First-principles data

compound	symmetry	theory	result
tetragonal V-Mo-Al compound V₃Mo₂Al	No. 123	DFT-r2SCAN	B_0 178 GPa
orthorhombic Ba-In-Bi compound Ba₂In₃Bi₅	No. 72	r2SCAN+rVV10	average QTAIM charge of Ba 1.32 e; average QTAIM charge of In 0.08 e; average QTAIM charge of Bi -0.58 e
Tl2CeAg2Te4	C2/m	r2SCAN+rVV10	B_0 35 GPa
rhombohedral Si₅O(PO₄)₆	No. 148	DFT-HSE06	computed bandgap 7.85 eV